First-principles data

DFT (r2SCAN) run on Cs3MgInSn3 in P21/m finished: E_f = -0.33 eV atom⁻¹
DFT (r2SCAN) run on Zn3Mo2N4 in R-3m, no. 166 finished: atomic volume = 10.4 A^3/atom
DFT (r2SCAN) run on CrFe2NiB4 in Pmma, no. 51 (remark: the magnetic order is undecided) finished: magnetic moment per atom = 0.56 μB per atom
r²SCAN+U run on Li10Fe6V(PO4)8 in P1, no. 1 finished: atomic volume = 10.3 A^3/atom